crystal, case, functional, length of the breaking C-C bond at the TS [Å], "imaginary frequency of the transition state (magnitude, rigid slab) [cm-1]", net QTAIM charge on the adsorbate in the transition state [e], zero-point energy contribution to the forward activation barrier [eV]
the reaction ring-C5* → CCCCC* on Ru(10-15), ring-C5: a ring of bare carbon atoms, rev-vdW-DF2, 1.78, 523, -1.46, -0.05